Simulation summary

SCAN+rVV10 predicts that Hg₂SSeSnTe (space group P2₁) (under 2 GPa) has a calculated bandgap of 0.00 eV.

HSEsol+SOC predicts that Ti₂V (space group Cmcm) has a calculated bandgap of 0.00 eV.

HSE06 hybrid DFT predicts that BaGa₂S₂Se₂ (space group Cccm) has a calculated bandgap of 3.20 eV.

HSE06 hybrid DFT predicts that InN₂Sc (space group R3m) has a calculated bandgap of 2.22 eV.

r2SCAN meta-GGA predicts that RbTe (space group Pbam) has a calculated bandgap of 1.16 eV.

WC gives MgHgZn2Se4 (space group P-4m2) a calculated bandgap of 0.58 eV.

WC predicts that HfZrNiGa3 (space group R3m) has a calculated bandgap of 0.00 eV.

HISS predicts that TaN (space group P-62m) has a calculated bandgap of 0.00 eV. Experimentally, TaN (P-62m) has a band gap of 0 eV (ε, hexagonal, a metal, no gap).

r²SCAN+D3(BJ) gives Bi₄Se₃ (space group R-3m) (at the lattice parameters of Sb₄Se₃) a calculated bandgap of 0.00 eV.

HISS gives AsMg₂P₃Sn₂ (space group C2) (biaxially strained by +2.25% in the (001) plane) a calculated bandgap of 2.15 eV.

r²SCAN-L predicts that CMo₄NSi₂ (space group P-3m1) (at the lattice parameters of Ti₄Si₂CN) has a calculated bandgap of 0.00 eV.

GW (G₀W₀@r²SCAN) gives BaO₁₀Si₂Sr₅ (space group Fmm2) (biaxially strained by -2.4% in the (001) plane) a calculated bandgap of 5.70 eV.